When the rupture of the Si–N linkage of Si(NH₂)₂F–NHSiH₃ (a molecular model of silicon nitride) on reaction with the F⁻ ion in water (4 further explicit waters, etchant at 1 mol/L, a second alternative to the lowest path found, associative path) is calculated with ωB97M-V/SMD//B3LYP-D4 (remark: this method missed its lab check; ωB97M-V's Si-N barriers are far below those from measured etch rates), the Gibbs energy barrier at 25 °C (largest rise from the reactants or any minimum reached first) is 81.3 kJ/mol. When a Zn atom (bonded to 4 O; 3.92 Å from the defect) at an O vacancy holding one H (charge +1; as H on metal; the missing O was bonded to 1 In, 1 Ga and 2 Zn; nearest metals Ga at 1.9 Å, Zn at 2.4 Å, Zn at 2.5 Å, In at 2.8 Å and Ga at 3.3 Å) in a-InGaZnO₄ (cooling rate 270 K/ps) is calculated with LAK on r2SCAN geometries (remark: such values missed their lab check; a learned potential made the glass), the quadrupole coupling C_Q of ⁶⁷Zn is -25.4 MHz. We ran optB88-vdW//rev-vdW-DF2 on BN(C(CH₃)(NCH₃))(CH₃)* → Me-amd* + B* on Cu(111) (Me-amd: N,N'-dimethylacetamidinate) (remark: the same calculation in rev-vdW-DF2 missed its lab check) and found that its activation barrier from the adsorbed reactant is 2.14 eV. We ran r2SCAN+rVV10 on gadolinium-doped wurtzite AlN (16.7% of cation sites) ((0001) film at -2% biaxial strain, one quasi-random Al40Gd8N48 cell) and found that its mean Born effective charge of Al (perpendicular to c) is 2.58 e, its mean Born effective charge of Al (along c) is 2.70 e, its mean Born effective charge of Gd (perpendicular to c) is 3.26 e, its mean Born effective charge of Gd (along c) is 3.39 e, its mean Born effective charge of N (perpendicular to c) is -2.70 e and its mean Born effective charge of N (along c) is -2.81 e. When the gas-phase reaction SiH3OC(CF3)(CHC(CF3)(O)) → SiH3OC(CF3)(CHCO) + CF3 is calculated with a collision-limit estimate on CCSD(T)//PBE0-D3(BJ) with Lindemann falloff (remark: not checked against measurements), the log10 of an upper bound on the rate constant in s⁻¹ (300 °C, in 100 Pa of N2) is -11.2. We ran CCSD(T)//PBE0-D3(BJ) on the gas-phase reaction WCl5(NH2) → WCl5 + NH2 (remark: not checked against measurements; spin-orbit coupling is treated only roughly) and found that its bond dissociation enthalpy at 298 K is 226.4 kJ/mol. When CH2CCHC(CH2)O adsorbed on Si-terminated PtSi(011) (axes b < a < c) is calculated with optB88-vdW//rev-vdW-DF2 (remark: the same calculation in rev-vdW-DF2 missed its lab check), the formation energy (against CH4(g), H2O(g) and H2(g)) is 4.46 eV. We ran harmonic transition-state theory on r2SCAN+rVV10//rev-vdW-DF2 on *Al(CH₂CHCH₂)I → *Al(CH₂CHCH₂) + *I on the Al/Ir-terminated IrAl(110) facet (remark: the same calculation in rev-vdW-DF2 missed its lab check on barriers; DFT didn't follow the whole path) and found that its log10 of the forward rate constant in s⁻¹ (200 °C) is 6.6, its log10 of the forward rate constant in s⁻¹ (300 °C) is 7.9, its log10 of the forward rate constant in s⁻¹ (400 °C) is 8.8 and its log10 of the backward rate constant in s⁻¹ (300 °C, per site at unit coverages) is 7.3. We ran r2SCAN on AlN in P6₃mc (wurtzite structure, under a constant hydrostatic pressure of 8 GPa, in tension along [2-1-10], other stresses relaxed, stress and strain counted from the hydrostatic state) and found that its shortest Al-N distance (among the unstrained crystal's neighbours, at the highest stress) is 1.88 Å and its longest Al-N distance (among the unstrained crystal's neighbours, at the highest stress) is 1.93 Å. We ran r2SCAN on an O vacancy with added N near the interface of amorphous SiO2 on amorphous InGaZnO4 (0.3 Å into the amorphous SiO2 from interface 1) (remark: one site in one model; not checked against measurements) and found that its binding energy (positive if bound) relative to a free N atom (charge 0 before and after) is 5.06 eV. When H2 adsorbed on amorphous Si3N4 with 4.3 NH2 and 4.3 NH per nm², carrying the product of N-H* + MoOF4 → N-MoOF3* + HF (1.16 nm² cell) is calculated with optB88-vdW//r2SCAN+rVV10 (remark: not checked against measurements; one patch of a glass that a learned potential made; the slab has a lower form), the molecular adsorption energy (negative if bound) is -0.11 eV. When a C atom (in C7H10Pt; bonded to H and 2 C, and to 2 Co of the surface) of reacted Pt(MeCp)Me3 (split into C7H10Pt (on Co) and 2 × CH3 (on Co)) on clean (0001) surface of cobalt (coverage 1.19 per nm²) is calculated with r2SCAN ΔSCF on r2SCAN+rVV10 geometries (remark: not checked against measurements; other products may be lower), the core-level C 1s binding-energy shift (relative to C bonded to H, 2 C and Pt in gaseous Pt(MeCp)Me3, 1.41, 1.43 and 2.33 Å from its heavy neighbours, after adding the adsorbate-free surface's work function) is -1.08 eV, the initial-state part of the C 1s shift (relative to C bonded to H, 2 C and Pt in gaseous Pt(MeCp)Me3, 1.41, 1.43 and 2.33 Å from its heavy neighbours, after adding the adsorbate-free surface's work function) is 1.44 eV and the final-state (screening) part of the C 1s shift (relative to C bonded to H, 2 C and Pt in gaseous Pt(MeCp)Me3, 1.41, 1.43 and 2.33 Å from its heavy neighbours, after adding the adsorbate-free surface's work function) is -2.52 eV. When the second intermediate in the aqueous cleavage of the Ge-Ge bond of GeH(OH)2-GeH3 (a cluster model of germanium) by HF (3 further explicit waters, etchant at 1 mol/L, associative path; at this point: with the bond broken and a new group on the center) is calculated with B3LYP-D4/C-PCM, the Ge-Ge distance (bond to the leaving group) is 4.257 Å, the Ge-F distance (new bond) is 1.778 Å and the angle between the new bond and the bond to the leaving group is 102 degrees. We ran r2SCAN on an O atom (bonded to 2 In and 1 Ga; 3.63 Å from the defect) at an O vacancy holding two H (charge 0; as two H on metals; the missing O was bonded to 4 In; nearest metals In at 2.2 Å, In at 2.2 Å, In at 2.2 Å, In at 2.3 Å and In at 3.7 Å) in amorphous mixed oxide of indium, gallium and zinc in the atomic proportions 4:1:1 (remark: not checked against measurements; a learned potential made the glass; includes a lasting rearrangement of the glass; with the core hole its sign may differ) and found that its initial-state O 1s binding-energy shift (relative to its element's mean in the defect-free film) is -0.27 eV and its initial-state O 1s binding-energy shift (relative to the same atom without the defect) is -0.03 eV. When the gas-phase reaction Al(N(CH3)2)Br2 → Al(CH3NCH2)Br2 + H is calculated with a collision-limit estimate on ωB97M(2)//PBE0-D3(BJ) with Lindemann falloff (remark: not checked against measurements), the log10 of an upper bound on the rate constant in s⁻¹ (300 °C, in 100 Pa of N2) is -17.4. We ran r2SCAN+rVV10 on Mo-site-doped 2H-MoSe₂ (P63/mmc) with an atomic ratio V/(Mo + V) of 2% (3.2×10²⁰ cm⁻³) (bulk layered crystal, periodic array of neutral dopants, at the undoped r2SCAN+rVV10 lattice) (remark: not checked against measurements) and found that its mean linear lattice strain if the cell were freed is -0.086 %, its lattice strain along c if the cell were freed is -0.424 %, its lattice strain perpendicular to c if the cell were freed is 0.084 %, its linear lattice strain per dopant density is -2.65 Å³ and its calculated change in the band gap from the dopants' lattice strain alone is -0.023 eV.